| formula | space group | functional | NMOS DIBL [mV/V] | electron drift mobility along the source–drain axis [cm²/(V s)] | channel electron scattering rate Γ_POP due to polar optical phonons [per ps] | NMOS subthreshold slope [mV per decade] |
|---|---|---|---|---|---|---|
| HgBaS2 | Pmc2_1, #26 | hybrid DFT (HSE06) | 68 | 60.7 | 125.3 | 72 |